Calculated properties

At the HSE06 on r2SCAN+rVV10 geometries level, polar orthorhombic (Pca21) HfO2 with Tb on 6.25% of the cation sites and compensating vacancies on 1.56% of the O sites (fully relaxed, one Hf30Tb2O63 SQS, lowest unconstrained polarization switching pathway found for 32 f.u.) (remark: 4f levels left out) shows a computed electronic band gap (at the transition state) of 5.04 eV. At the HSE06 on r2SCAN+rVV10 geometries level, Ca-Sn codoped zincblende AlN with 16.7% and 16.7% of the cations replaced, respectively (zero external stress, random alloy modelled by one Al32Ca8Sn8N48 SQS) (remark: this method missed its lab check) shows a computed electronic band gap (counting any defect levels) of 2.35 eV. According to DFT-HSE06, Zn,Mo-codoped polar orthorhombic ZrO2 (Pca2₁) with 6.25% Zn and 6.25% Mo on the cation sites (zero external stress, random alloy modelled by one Zr28Zn2Mo2O64 SQS) (remark: not checked against measurements) has a computed electronic band gap (counting any defect levels) of 3.47 eV. According to HSE06 on r2SCAN+rVV10 geometries, a superlattice of alternating (111) layers of rock-salt MgO and ZnO (alternating 3 and 1 cation layers, stress-free, space group R-3m) (remark: not checked against measurements) has a computed electronic band gap of 5.29 eV. According to DFT-r2SCAN, antipolar orthorhombic (Pbca) ZrO2 with Se on 1.56% of the anion sites (Zr32O63Se cell at its equilibrium lattice parameters) (remark: not checked against measurements) has a computed electronic band gap (counting any defect levels) of 3.13 eV. According to DD-PBE0 on r2SCAN+rVV10 geometries, perovskite-type BaTiO3 in which scandium replaces 1 of the titanium atoms and fluorine replaces 1 of the oxygen atoms in 8 formula units (minimum-energy configuration among those examined, no residual stress, sp. gr. Cm) (remark: not checked against measurements) has a computed electronic band gap of 3.81 eV. At the r2SCAN+rVV10 level, Hf0.5Zr0.5O2 in the tetragonal P42/nmc phase with 9.38% gallium and 9.38% phosphorus substitution on the cation sublattice (zero external stress, random alloy modelled by one Hf13Zr13Ga3P3O64 SQS) (remark: not checked against measurements; the tetragonal cell is distorted, and is tetragonal only on average) shows a computed electronic band gap (counting any defect levels) of 4.24 eV. At the DFT (LDA) level, tetragonal (P42/nmc) HfO2 with Sc on 6.25% of the cation sites and V on 6.25% of the cation sites (stress-free, one quasi-random Hf28Sc2V2O64 cell) (remark: not checked against measurements; the tetragonal cell is distorted, and is tetragonal only on average) shows a computed electronic band gap (counting any defect levels) of 2.33 eV. At the DFT-PBEsol level, ZrO2, polar orthorhombic phase (Pca21) (polar-phase (101) in-plane lattice, ε_∥ = +3%, this phase in its lowest-energy epitaxial orientation) (remark: not checked against measurements) shows a computed electronic band gap of 3.75 eV. According to HSE06 on r2SCAN+rVV10 geometries, Na/In co-substituted wurtzite ZnO with cation-site fractions of 4.17% Na and 4.17% In (fully relaxed, one Zn44Na2In2O48 SQS, lowest unconstrained polarization switching pathway found for 48 f.u.) has a computed electronic band gap (at the transition state) of 2.41 eV. At the DFT (LDA) level, Pbca-Hf0.5Zr0.5O2 (antipolar orthorhombic polymorph) (coherent with the (011) plane of the polar phase at -2% biaxial strain, in its own most stable orientation, one SQS supercell (Hf16Zr16O64)) (remark: not checked against measurements) shows a computed electronic band gap of 4.00 eV. At the DFT-PBEsol level, the non-polar Pbcn phase of HfO2 with 6.25% of the cations replaced by Ba and 3.12% of the O sites vacant for charge compensation (coherent with the (111) plane of the polar phase at +2% biaxial strain, in its own most stable orientation, one SQS supercell (Hf30Ba2O62)) (remark: not checked against measurements) shows a computed electronic band gap (counting any defect levels) of 4.24 eV. At the HSE06 on r2SCAN+rVV10 geometries level, Ca/Hf co-substituted wurtzite AlN with cation-site fractions of 16.7% Ca and 16.7% Hf (-1% biaxially strained (0001) film, disorder represented by a single Al32Ca8Hf8N48 SQS, concerted polarization flip through the flat-layered hexagonal structure) shows a computed electronic band gap (at the transition state) of 2.02 eV. At the DFT-PBEsol level, ZB Al0.75Sc0.25N:Si,C (2.08% of cations replaced by Si, 2.08% of anions by C) (zero external stress, random alloy modelled by one Al35Sc12SiCN47 SQS) (remark: the same calculation in HSE06 missed its lab check) shows a computed electronic band gap (counting any defect levels) of 2.33 eV. At the r2SCAN+rVV10 level, the nonpolar orthorhombic Pbcn polymorph of HfO2 in which La occupies 3.12% of the metal positions and H occupies 1.56% of the anion positions (zero external stress, random alloy modelled by one Hf31LaO63H SQS) (remark: not checked against measurements) shows a computed electronic band gap (counting any defect levels) of 5.21 eV. At the optB86b-vdW level, an AP-stacked bilayer of GaSe-structured InS with the AbbA BaaB stacking sequence (bottom-up stacking notation, uppercase anions) (remark: not checked against measurements) shows a computed electronic band gap of 1.39 eV. At the HSE06 on r2SCAN+rVV10 geometries level, polar orthorhombic (Pca21) HfO2 with Y on 6.25% of the cation sites and compensating vacancies on 1.56% of the O sites (film orientation (111), -3% biaxial strain, single quasi-random Hf30Y2O63 supercell, lowest unconstrained path located for switching 32 formula units) (remark: the saddle is unconfirmed) shows a computed electronic band gap (at the transition state) of 5.66 eV. At the HSE06 on r2SCAN+rVV10 geometries level, monolayer GaSe-type AlSe on a polar monolayer of CuInP2Se6 (√3×√3 on 1×1 cells, rotated by 30°, the polar layer strained to fit, the polar layer's dipole towards GaSe-type AlSe, which lies on its side with the Cu) (remark: not checked against measurements) shows a computed electronic band gap of 2.02 eV. According to HSE06 on r2SCAN+rVV10 geometries, a single quintuple layer of In2S2Se in the α-In2Se3 type with S-In-Se-In-S atomic sheets from the bottom (optimized from a polar initial structure, lower metal tetrahedrally and upper metal octahedrally coordinated) (remark: not checked against measurements; another form is lower than the polar one) has a computed electronic band gap of 1.58 eV. At the HSE06 on r2SCAN+rVV10 geometries level, polar orthorhombic (Pca21) ZrO2 with Al on 12.5% of the cation sites and compensating vacancies on 3.12% of the O sites (coherent with the (111) plane of the polar phase at +2% biaxial strain, in its own most stable orientation, one SQS supercell (Zr28Al4O62)) (remark: not checked against measurements; the best-oriented polar phase is strongly distorted) shows a computed electronic band gap (counting any defect levels) of 5.32 eV. At the r2SCAN+rVV10 level, a two-layer PtSSe on PtSe2 heterostructure in the AbC AcB stacking, with Se-Pt-S sequence from the bottom in the top layer (stacking sequence read from the bottom up, capital letters denote anions, lattice-matched by strain) (remark: not checked against measurements) shows a computed electronic band gap of 1.05 eV. At the HSE06 on r2SCAN+rVV10 geometries level, polar orthorhombic (Pca21) Hf0.75Zr0.25O2 with Mg on 6.25% of the cation sites and compensating vacancies on 3.12% of the O sites (zero external stress, one special quasi-random Hf23Zr7Mg2O62 cell, domain-wall-free switching with interchange of the spacer and polar layers) shows a computed electronic band gap (at the transition state) of 5.49 eV. At the HSE06 on r2SCAN+rVV10 geometries level, Mg/Sn co-substituted wurtzite GaN with cation-site fractions of 4.17% Mg and 4.17% Sn (zero external stress, random alloy modelled by one Ga44Mg2Sn2N48 SQS) (remark: this method missed its lab check) shows a computed electronic band gap (counting any defect levels) of 2.98 eV. At the HSE06 on r2SCAN+rVV10 geometries level, perovskite SrTiO3 with 6 Ca for Sr and 6 Zr for Ti in 8 formula units (one quasi-random cell, stress-free, space group P1) (remark: not checked against measurements) shows a computed electronic band gap of 4.86 eV. According to r2SCAN+rVV10, beryllium and titanium co-doped AlN, hexagonal BN-like polymorph with planarity enforced, 25% and 25% of cation sites respectively (zero external stress, random alloy modelled by one Al24Be12Ti12N48 SQS) (remark: the same calculation in HSE06 missed its lab check) has a computed electronic band gap (counting any defect levels) of 0.51 eV. According to r2SCAN+rVV10, layered hexagonal (held flat) AlN with Mg on 12.5% of the cation sites and Hf on 12.5% of the cation sites, with the dopants filling adjacent basal planes in turn (stress-free, Al36Mg6Hf6N48 cell) (remark: the same calculation in HSE06 missed its lab check) has a computed electronic band gap (counting any defect levels) of 3.08 eV. According to HSE06 on r2SCAN+rVV10 geometries, co-substituted orthorhombic HfO2 (space group Pbcn, No. 60) with cation-site occupancies of 12.5% Al and 6.25% Si and 3.12% of the O sublattice unoccupied to balance the charge (zero external stress, random alloy modelled by one Hf26Al4Si2O62 SQS) (remark: not checked against measurements) has a computed electronic band gap (counting any defect levels) of 5.76 eV. According to HSE06 on r2SCAN+rVV10 geometries, B3-type Zn0.67Mg0.33O:Ga with cation-site occupancies of 4.17% Ga and 2.08% compensating vacancies (zero external stress, random alloy modelled by one Zn29Mg16Ga2O48 SQS) (remark: this method missed its lab check) has a computed electronic band gap (counting any defect levels) of 2.76 eV. At the DFT-HSE06 level, tetragonal (P42/nmc) Hf0.5Zr0.5O2:Sc,H with Sc at a cation-site fraction of 6.25% and H at an anion-site fraction of 3.12% (zero external stress, random alloy modelled by one Hf15Zr15Sc2O62H2 SQS) (remark: not checked against measurements) shows a computed electronic band gap (counting any defect levels) of 5.40 eV. According to HSE06 on r2SCAN+rVV10 geometries, polar orthorhombic (Pca21) ZrO2 with uncompensated vacancies on 1.56% of the O sites ((111) film at 0% biaxial strain, Zr32O63 cell, uniform polarization reversal with the polar and spacer layers swapping roles) has a computed electronic band gap (at the transition state) of 2.25 eV. At the HSE06 on r2SCAN+rVV10 geometries level, Sr/Hf co-substituted wurtzite GaN with cation-site fractions of 8.33% Sr and 8.33% Hf (fully relaxed, one Ga40Sr4Hf4N48 SQS, lowest unconstrained polarization switching pathway found for 48 f.u.) shows a computed electronic band gap (at the transition state) of 2.23 eV. According to DFT (LDA), a bilayer of GaSe-type GaInS2 (S-Ga-In-S from the bottom) on SnSe2 in AbC AbbA stacking (sites lettered from the bottom, anions in capitals, strained to a common lattice) (remark: not checked against measurements) has a computed electronic band gap of 0.62 eV.